First-principles data

## BiSbTe3 in P2/m
HSE06 + SOC results
electron effective mass: 0.15 m0

## Cs2TcBr5F in I4mm
r²SCAN+rVV10 results
electron effective mass: 20.00 m0

## ordered Cs₀.₂K₀.₈Cl in Immm
r²SCAN+rVV10 results
electron effective mass: 0.45 m0

## RbCuInF₆ in Imma
r²SCAN results
electron effective mass: 7.70 m0

## LuCoH₃ in Cmcm
r²SCAN results
electron effective mass: 0.58 m0

## CuCrZrS₄ in P2/m
r²SCAN results
electron effective mass: 0.55 m0

## CuMgAs₂O₇ in P2₁/c
r²SCAN results
electron effective mass: 18.00 m0

## Ba₈AuBi₅ in I4̄
r²SCAN+rVV10 results
electron effective mass: 1.40 m0

## CsCa(N₃)₃·H₂O in P1̄
r²SCAN results
electron effective mass: 2.40 m0

## OsO₃F₂ (osmium trioxide difluoride) in P2₁/c
r²SCAN+rVV10 results
electron effective mass: 3.90 m0

## Ag2IrF7 in C2/c
r²SCAN results
electron effective mass: 4.70 m0

## TaRuAs in F-43m
r²SCAN results
electron effective mass: 0.33 m0

## Na3UTe4 in P2/c
r²SCAN+rVV10 results
electron effective mass: 13.00 m0

## AmTiSiO₅ in Cc
r²SCAN+U results
electron effective mass: 25.00 m0

## Dy₂CdS₄ in Fd3̄m
r²SCAN+rVV10 results
electron effective mass: 0.27 m0

## Cs₄PCl in R3̄m
r²SCAN+rVV10 results
electron effective mass: 0.27 m0